rev-vdW-DF2 gives the TiSi(210) slab with one In atom substituted at the Si site 0.7 Å below its Si/Ti-terminated surface (axes b < c < a, In relaxes off the site) (remark: this method missed its lab check on pure metals) an E$_{form}$(In_Si) with respect to InH$_3$(g) − 3/2 H$_2$(g) and solid Si of -0.58 eV and a solute segregation energy (zero at the corresponding site 5.0 Å deep, negative where this site is more stable) of -0.74 eV.

r2SCAN+rVV10 on rescaled rev-vdW-DF2 geometries predicts that a single silver solute atom on a substitutional site 0.7 Å below the (111) surface of molybdenum (remark: the same calculation in rev-vdW-DF2 missed its lab check on pure metals) has an E$_f$(Ag_Mo) with respect to solid Ag and Mo of 1.05 eV and a solute segregation energy (zero at the corresponding site 5.2 Å deep, negative where this site is more stable) of -1.30 eV.

r2SCAN+rVV10 on rescaled rev-vdW-DF2 geometries gives Zr in place of one Ru atom 2.3 Å below the stepped Ru(10-15) surface (remark: the same calculation in rev-vdW-DF2 missed its lab check on pure metals) an E$_f$(Zr_Ru) with respect to solid Zr and Ru of -0.90 eV and a solute segregation energy (zero at the corresponding site 3.9 Å deep, negative where this site is more stable) of -0.25 eV.

RPBE on rescaled rev-vdW-DF2 geometries predicts that one titanium atom incorporated on the nickel sublattice of NiAl at 4.3 Å below the aluminum-terminated (100) face (remark: the same calculation in rev-vdW-DF2 missed its lab check on pure metals; the clean slab may be magnetic) has a formation energy of substitutional Ti on the Ni site, referenced to solid Ti and ferromagnetic solid Ni of 1.81 eV.